First-principles data

When AlB₃N₄ (P6₃mc) is calculated with PET-OMat-S (machine-learned potential), the average lattice thermal conductivity at 300 K is 48.67 W/mK, the lattice thermal conductivity perpendicular to the c axis at 300 K is 40.58 W/mK, the κL along the c axis at 300 K is 64.84 W/mK and the isotropic average of the lattice thermal conductivity tensor at 300 K in the absence of isotopic disorder is 49.98 W/mK.